Simulation summary

orthorhombic V6MnCo [Cmmm, orthorhombic], under biaxial strain of +1.5% in the (010) plane, other dimensions fixed | HISS | calculated band gap 0.00 eV
orthorhombic BiGa2AlN4 [Fmm2, orthorhombic] | revPBE0 | calculated band gap 1.37 eV
orthorhombic TiIrSi [Pnma, orthorhombic], pressure: 15 GPa | rSCAN | calculated band gap 0.00 eV
monoclinic Co2CuPtPd2Si6 [Pm, monoclinic] | r2SCAN | calculated band gap 0.00 eV
orthorhombic MgSnO2 [Imma, orthorhombic] | GW (G₀W₀@HSE06) | calculated band gap 3.18 eV
trigonal silicon diselenide (SiSe2) [P-3m1, trigonal], (0001) biaxial strain, ε = +0.75% | PBEsol+D3(BJ) | calculated band gap 0.50 eV [measured: unstrained SiSe2 (phase not stated): band gap = 2.4 eV]
tetragonal ordered CuIn0.5Ga0.5S2 [I-42m, tetragonal], pressure: 4.5 GPa | mBJ | calculated band gap 1.15 eV
orthorhombic Ta5WNb6 [Immm, orthorhombic] | HSE06 | calculated band gap 0.00 eV
rhombohedral Zr2Mn3Ga [R-3m, rhombohedral], pressure: 5 GPa | optB88-vdW | calculated band gap 0.00 eV
rhombohedral TlBiSTe [R3m, rhombohedral] | optPBE-vdW | calculated band gap 0.63 eV
orthorhombic C2H4S2 [Pna21, orthorhombic], [010], [100] shear strain component = +2.25% | B3LYP (remark: doubtful: the cell may not be fully relaxed) | calculated band gap 3.54 eV
tetragonal Ti8NiZn3 [P4/mmm, tetragonal] | PBEsol | calculated band gap 0.00 eV